## gaseous GaBr3(OH2)
PBE0-D3(BJ) results
μ: 4.06 D
HOMO energy level: -8.21 eV
theoretical frontier orbital energy gap: 6.54 eV
zero-point correction: 73.5 kJ/mol
standard molar entropy at 298 K: 418 J/(mol K)
calculated harmonic wavenumber of the strongest IR absorption band: 546 cm-1

## two-atom system of uncharged He and Sr in free space, lowest electronic state found, positive if the Sr end is positive
scalar-relativistic r2SCAN results
μ(R = 2.2 Å): -2.37 D
μ(R = 2.4 Å): -2.29 D
μ(R = 2.6 Å): -2.07 D
μ(R = 2.8 Å): -1.79 D
μ(R = 3 Å): -1.49 D
μ(R = 3.25 Å): -1.14 D

## gaseous SnH2
PBE0-D3(BJ) results
μ: 0.67 D
HOMO energy level: -6.62 eV
theoretical frontier orbital energy gap: 3.63 eV
zero-point correction: 25.4 kJ/mol
standard molar entropy at 298 K: 230 J/(mol K)
calculated harmonic wavenumber of the strongest IR absorption band: 1730 cm-1

## two-atom system of uncharged Be and Ar in free space, lowest electronic state found, positive if the Ar end is positive
scalar-relativistic r2SCAN results
μ(R = 2.2 Å): 3.20 D
μ(R = 2.4 Å): 2.33 D
μ(R = 2.6 Å): 1.64 D
μ(R = 2.8 Å): 1.12 D
μ(R = 3 Å): 0.75 D
μ(R = 3.25 Å): 0.44 D

## gaseous GeMe3(NMe2)
PBE0-D3(BJ) results
μ: 0.67 D
HOMO energy level: -5.88 eV
theoretical frontier orbital energy gap: 5.60 eV
zero-point correction: 503.4 kJ/mol
standard molar entropy at 298 K: 446 J/(mol K)
calculated harmonic wavenumber of the strongest IR absorption band: 2937 cm-1

## two-atom system of uncharged Cs and Hf in free space, lowest electronic state found, positive if the Hf end is positive
scalar-relativistic r2SCAN results
μ(R = 1.5 Å): -0.76 D
μ(R = 1.6 Å): -1.03 D
μ(R = 1.8 Å): -1.38 D
μ(R = 2 Å): -2.47 D
μ(R = 2.2 Å): -4.04 D
μ(R = 2.4 Å): -5.54 D

## gaseous GeCpMe3, name: (cyclopentadienyl)trimethylgermane
ωB97M-V without VV10//ωB97X-D3(BJ) results
molecular dipole moment: 1.16 D

## two-atom system of uncharged Si and Ca in free space, lowest electronic state found, positive if the Ca end is positive
scalar-relativistic r2SCAN results
μ(R = 1.6 Å): 6.74 D
μ(R = 1.8 Å): 7.35 D
μ(R = 2 Å): 5.20 D
μ(R = 2.2 Å): 2.67 D
μ(R = 2.4 Å): 3.28 D